formula	space group	system	theory	remark	conduction-band effective mass [m_e]	experiment
GeSi2O6	C2	+1.5% biaxial strain in the (100) plane, other dimensions held	r2SCAN	-	0.53	-
TiSiO₄ (titanium orthosilicate)	I4̄	-	PBE	doubtful	3.68	-
AlB₃N₂P₂	R3m	external pressure of 3 GPa	LAK	-	0.43	-
ZnSnO₂	P4mm	-	rev-vdW-DF2	doubtful	0.54	-
PF₅ (phosphorus pentafluoride)	P6₃/mmc	+2.25% shear deformation between [11̄00] and [0001]	r²SCAN+D3(BJ)	-	0.69	-
ordered GaP₀.₂₅As₀.₇₅	Amm2	(001) plane strained biaxially by +3%	PBEsol	doubtful: the gap is so narrow that the bands may be inverted	0.03	GaP0.25As0.75 (alloy, F-43m): electron mass = 0.15 m_e (5.7e+18 carriers per cm³, 300 K, n-type, reflectivity and Faraday rotation)
In2AlGaO6	R-3	at 15 GPa	PBE	-	0.25	-
Sb2Se3	Pnma	-4.5% uniaxial strain along [001]	PBE+D3(BJ)	-	0.23	unstrained Sb2Se3 (Pnma): electron mass = 2.2 m_e
Ga₃B₂N₅	I4̄m2	+1.5% shear deformation between [001] and [110]	PBEsol	doubtful	0.37	-
ScLuAl₂O₆	I4̄2m	-	PBE	-	1.16	-
ZnSiN₂ (zinc silicon nitride)	R3m	-	mBJ	-	0.29	-
ZnPb₃O₄	P4mm	under uniaxial strain of +1% in the [100] direction	PBE+D3	doubtful	0.46	-